First-principles data

a (110) superlattice of perovskite SrTiO3 and SrSnO3, 1 and 1 cation planes in turn, stress-free | DFT-PBEsol (remark: not checked against measurements) | energy relative to 0.5 perovskite SrTiO3 + 0.5 perovskite SrSnO3 58.0 meV per formula unit